DFT results

crystal  symmetry  system  method  remark  result
NaFeHfTe₄  Cm, no. 8  -  PBEsol  -  magnetic moment per atom 0.07 μ_B/atom
Ge₂SSeTe₂  P2, no. 3  in the unit cell of Sn₂SSeTe₂  PBEsol  -  optical transition energy (median) 1.654 eV
Rh₄Ni  R3̄m, no. 166  -  r2SCAN  doubtful: it includes the strain energy of another functional's geometry  formation energy from the elements 0.04 eV/atom
triclinic Ag₂Mo₂O₇  -  (100)-plane biaxial strain: -1%  PBEsol  -  E(ε) − E(0) 0.595 meV/atom; average in-plane stress (tensile positive) -0.719 GPa